Simulation summary

* SiH₂F* dissociation to SiH₂* + F* at the (321) surface of molybdenum: harmonic transition-state theory on optB88-vdW//rev-vdW-DF2 (remark: the same calculation in rev-vdW-DF2 missed its lab check on barriers) decadic logarithm of the forward rate coefficient in s⁻¹ at 200 °C 6.5, decadic logarithm of the forward rate coefficient in s⁻¹ at 300 °C 7.7, decadic logarithm of the forward rate coefficient in s⁻¹ at 400 °C 8.5, 300 °C reverse rate constant per site at unit coverages, log10(k/s⁻¹) 3.9